{"formula": "Y4Co3MnO14", "sg": "R-3m, #166", "xc": "r2SCAN+U", "remark": "with a gain too small to trust", "spin-spiral twist rate q [° per nm]": 227, "pitch length of the magnetic spiral [Å]": 16, "departure from collinearity between the closest mutually rotated neighbouring moments in the spiral [degrees]": 75}
{"formula": "KMo3O8", "sg": "C2/c, #15", "xc": "r2SCAN+U", "remark": "with a gain too small to trust", "spin-spiral twist rate q [° per nm]": 166, "pitch length of the magnetic spiral [Å]": 22, "departure from collinearity between the closest mutually rotated neighbouring moments in the spiral [degrees]": 85}
{"formula": "Cs3Cu5Mg3F24", "sg": "Cm, #8", "xc": "r2SCAN+U", "spin-spiral twist rate q [° per nm]": 450, "pitch length of the magnetic spiral [Å]": 8, "departure from collinearity between the closest mutually rotated neighbouring moments in the spiral [degrees]": 67}
{"formula": "FeSc2Al2O6N", "sg": "P63mc, #186", "xc": "r2SCAN+U", "spin-spiral twist rate q [° per nm]": 745, "pitch length of the magnetic spiral [Å]": 5, "departure from collinearity between the closest mutually rotated neighbouring moments in the spiral [degrees]": 60}
{"formula": "CuMgO2", "sg": "C2/m, #12", "xc": "r²SCAN", "remark": "with a gain too small to trust", "spin-spiral twist rate q [° per nm]": 260, "pitch length of the magnetic spiral [Å]": 14, "departure from collinearity between the closest mutually rotated neighbouring moments in the spiral [degrees]": 70}
{"formula": "Mg2VO3", "sg": "C2/m, #12", "xc": "r2SCAN+U", "spin-spiral twist rate q [° per nm]": 503, "pitch length of the magnetic spiral [Å]": 7, "departure from collinearity between the closest mutually rotated neighbouring moments in the spiral [degrees]": 75}
{"formula": "NbMn3Ir5", "sg": "R3, #146", "xc": "r²SCAN", "spin-spiral twist rate q [° per nm]": 162, "pitch length of the magnetic spiral [Å]": 22, "departure from collinearity between the closest mutually rotated neighbouring moments in the spiral [degrees]": 60}
{"formula": "NaCu2O2", "sg": "C2/m, #12", "xc": "r2SCAN+U", "spin-spiral twist rate q [° per nm]": 218, "pitch length of the magnetic spiral [Å]": 17, "departure from collinearity between the closest mutually rotated neighbouring moments in the spiral [degrees]": 64}